## amorphous Ga2O3, one Ar atom, at one cell's bottleneck, in a ring of 5 Ga and 5 O atoms, centred 1.67 Å from the nearest atom of the undisturbed glass, closest contact Ar to O 2.36 Å
r2SCAN+rVV10 results
remark: a learned potential made the glass; bonds of the glass change; a lower path may be missing; the top is approximate, as no saddle converged
hop length d over the migration barrier: 3.9 Å
maximum net displacement of a glass atom in the jump over the barrier: 0.7 Å
E$_{TS}$ − E(shallower site) for that single hop at coarser settings: 0.20 eV
activation energy for that single hop out of the deeper well (coarser computational settings): 2.45 eV

## MoS$_{2}$ monolayer with 2.9 added Cl atoms/nm², recoil ejection of MoCl3 from the surface, T = 0 K, supercell area 1.40 nm², one trajectory following a 1.534 eV outward normal recoil of the whole MoCl$_{3}$ species, with its Mo atom 2.06 Å deeper than the topmost atom and 2 Mo–S bonds to the surface
r2SCAN molecular dynamics results
θ of ejected MoCl$_{3}$S (from the normal, on clearing the surface): 48 °
in-plane COM kinetic energy of the outgoing MoCl$_{3}$S as it escapes the surface: 0.19 eV
rotational and vibrational kinetic energy of MoCl$_{3}$S on leaving the surface: 0.16 eV
slab kinetic energy as MoCl$_{3}$S clears the surface: 0.23 eV
Δr$_{max}$ of the slab atoms as the ejected MoCl$_{3}$S comes clear: 0.59 Å